Y₄PTeSe₂ (space group P2/m)
functional: r²SCAN+rVV10
interband ε_2 at 0.5 eV: 58
interband ε_2 at 0.75 eV: 13
interband ε_2 at 1 eV: 5.7
interband ε_2 at 1.25 eV: 7.1
interband ε_2 at 1.5 eV: 15
interband ε_2 at 2 eV: 4.1

Ti2Ir2Au (space group P4/mbm)
functional: DFT-r2SCAN
interband ε_2 at 0.5 eV: 57
interband ε_2 at 0.75 eV: 43
interband ε_2 at 1 eV: 37
interband ε_2 at 1.25 eV: 25
interband ε_2 at 1.5 eV: 28
interband ε_2 at 2 eV: 29

YPd2GeSi (space group I4mm)
functional: DFT-r2SCAN
interband ε_2 at 3 eV: 8.5
interband ε_2 at 5 eV: 7.6

Y3Rh2AgIn3 (space group P-62m)
functional: DFT-r2SCAN
interband ε_2 at 3 eV: 12
interband ε_2 at 5 eV: 5.2